Q: What does DFT-PBEsol give for Mn3Zn2Ga2 (C2/m)?
A: The longitudinal sound velocity v_l (polycrystalline) is 4.681 km/s, the polycrystalline transverse sound velocity is 2.386 km/s and the Debye temperature derived from elastic moduli is 337.4 K.

Task: estimate the SevenNet-l3i5 (machine-learned potential) result for NiCu3 (R-3m).
Answer: longitudinal sound velocity v_l (polycrystalline) 4.954 km/s, polycrystalline transverse sound velocity 2.370 km/s and Debye temperature derived from elastic moduli 350.8 K

Task: estimate the PET-OMat-S (machine-learned potential) result for InGa5Al4P6Sb4 (Cm).
Answer: longitudinal sound velocity v_l (polycrystalline) 5.013 km/s, polycrystalline transverse sound velocity 2.863 km/s and Debye temperature derived from elastic moduli 324.3 K

Task: estimate the DFT-PBEsol result for Zr4Ir4SiGe3 (Pm).
Answer: longitudinal sound velocity v_l (polycrystalline) 5.420 km/s, polycrystalline transverse sound velocity 2.967 km/s and Debye temperature derived from elastic moduli 388.4 K

Q: What does DFT-PBEsol give for wolframite-type iron(II) molybdate?
A: The longitudinal sound velocity v_l (polycrystalline) is 6.697 km/s, the polycrystalline transverse sound velocity is 3.246 km/s and the Debye temperature derived from elastic moduli is 495.4 K.

Q: What does SevenNet-0 (machine-learned potential) give for K2MnH6 (Fm-3m)?
A: The longitudinal sound velocity v_l (polycrystalline) is 3.798 km/s, the polycrystalline transverse sound velocity is 1.830 km/s and the Debye temperature derived from elastic moduli is 253.6 K.

Task: estimate the DFT-PBEsol result for Ta7NbN6 (C2/m).
Answer: longitudinal sound velocity v_l (polycrystalline) 6.112 km/s, polycrystalline transverse sound velocity 3.356 km/s and Debye temperature derived from elastic moduli 492.1 K

Q: What does SevenNet-0 (machine-learned potential) give for MgYHgTl (F-43m)?
A: The longitudinal sound velocity v_l (polycrystalline) is 2.689 km/s, the polycrystalline transverse sound velocity is 1.033 km/s and the Debye temperature derived from elastic moduli is 120.2 K.

Task: estimate the MACE-MPA-0 (machine-learned potential) result for YPdNiIn (F-43m).
Answer: longitudinal sound velocity v_l (polycrystalline) 3.845 km/s, polycrystalline transverse sound velocity 1.555 km/s and Debye temperature derived from elastic moduli 197.5 K

Q: What does PET-OMat-S (machine-learned potential) give for Bi5Se8 (F-43m)?
A: The longitudinal sound velocity v_l (polycrystalline) is 2.292 km/s, the polycrystalline transverse sound velocity is 0.896 km/s and the Debye temperature derived from elastic moduli is 92.54 K.

Q: What does DFT-PBEsol give for FeCoNi2 (P-3m1)?
A: The longitudinal sound velocity v_l (polycrystalline) is 6.097 km/s, the polycrystalline transverse sound velocity is 3.185 km/s and the Debye temperature derived from elastic moduli is 483.3 K.

Task: estimate the rigid-ion Morse (force field) result for rhombohedral barium titanium oxide (R3m) (remark: doubtful).
Answer: longitudinal sound velocity v_l (polycrystalline) 6.811 km/s, polycrystalline transverse sound velocity 3.818 km/s and Debye temperature derived from elastic moduli 540.5 K
When BaTiO3 (P4mm) is measured, the longitudinal speed of sound is 5.65 km/s (293 K, sample density 5.5 g/cm3) and the transverse speed of sound is 3.03 km/s (density 5.5 g/cm3).

Task: estimate the DFT-PBEsol result for Ge5Si (P21).
Answer: longitudinal sound velocity v_l (polycrystalline) 4.875 km/s, polycrystalline transverse sound velocity 3.024 km/s and Debye temperature derived from elastic moduli 366.4 K

Task: estimate the DFT-PBEsol result for MnFe2Co (Pmm2).
Answer: longitudinal sound velocity v_l (polycrystalline) 6.476 km/s, polycrystalline transverse sound velocity 3.513 km/s and Debye temperature derived from elastic moduli 527.5 K

Task: estimate the DFT-PBEsol result for W2AlGe3 (Amm2).
Answer: longitudinal sound velocity v_l (polycrystalline) 5.740 km/s, polycrystalline transverse sound velocity 3.501 km/s and Debye temperature derived from elastic moduli 468.1 K

Q: What does PBE0 give for TiNiGe half-Heusler?
A: The longitudinal sound velocity v_l (polycrystalline) is 6.595 km/s, the polycrystalline transverse sound velocity is 3.771 km/s and the Debye temperature derived from elastic moduli is 509.8 K.

Task: estimate the DFT-PBEsol result for Pd3Ni2 (C2/c).
Answer: longitudinal sound velocity v_l (polycrystalline) 5.207 km/s, polycrystalline transverse sound velocity 2.506 km/s and Debye temperature derived from elastic moduli 356.2 K

Task: estimate the PET-MAD-S 1.6+D3(BJ) (machine-learned potential) result for In2AlGa3N6 (Pm).
Answer: longitudinal sound velocity v_l (polycrystalline) 6.932 km/s, polycrystalline transverse sound velocity 3.826 km/s and Debye temperature derived from elastic moduli 549.0 K

Q: What does PET-MAD-S 1.6 (machine-learned potential) give for CuGaGe (F-43m)?
A: The longitudinal sound velocity v_l (polycrystalline) is 4.337 km/s, the polycrystalline transverse sound velocity is 2.155 km/s and the Debye temperature derived from elastic moduli is 284.0 K.

Task: estimate the DFT-PBEsol result for Co3PdZr2Si4 (C222).
Answer: longitudinal sound velocity v_l (polycrystalline) 6.868 km/s, polycrystalline transverse sound velocity 3.829 km/s and Debye temperature derived from elastic moduli 530.2 K

Q: What does MACE-MPA-0 (machine-learned potential) give for VRuCoGa (F-43m)?
A: The longitudinal sound velocity v_l (polycrystalline) is 5.932 km/s, the polycrystalline transverse sound velocity is 2.982 km/s and the Debye temperature derived from elastic moduli is 425.2 K.

Task: estimate the DFT-PBEsol result for Mn5BeTe6 (Cm) (remark: not the ground state).
Answer: longitudinal sound velocity v_l (polycrystalline) 3.251 km/s, polycrystalline transverse sound velocity 1.547 km/s and Debye temperature derived from elastic moduli 168.9 K

Task: estimate the DFT-r2SCAN result for In6Ga2PtO8 (Fm-3m).
Answer: longitudinal sound velocity v_l (polycrystalline) 5.432 km/s, polycrystalline transverse sound velocity 2.802 km/s and Debye temperature derived from elastic moduli 380.1 K

Q: What does DFT-PBEsol give for Zr2TeSe (Amm2)?
A: The longitudinal sound velocity v_l (polycrystalline) is 5.240 km/s, the polycrystalline transverse sound velocity is 3.037 km/s and the Debye temperature derived from elastic moduli is 362.2 K.